Formula	Symmetry	Case	Method	Result
m-zirconium oxide	-	Si-on-Zr substitution adjacent to a Ta-on-Zr substitution, charge state +1, C1 symmetry	r2SCAN	mean distance from Si to 3 O neighbours (for the defect's Si) 1.659 Å; net spin moment 0 μB
rhombohedral perovskite lanthanum aluminum oxide	-	Si-on-Al substitution adjacent to a La vacancy, charge state -2, C1 symmetry	HSE06 at r2SCAN's lattice	mean distance from Si to 3 O neighbours (for the defect's Si) 1.787 Å
α-aluminium oxide	R-3c, #167	N-on-O substitution adjacent to a Si-on-Al substitution, charge state +1, C1 symmetry	HSE06 at r2SCAN's lattice	mean distance from Si to 3 O neighbours (for the defect's Si) 1.790 Å; bond length N-Si (at the defect) 1.795 Å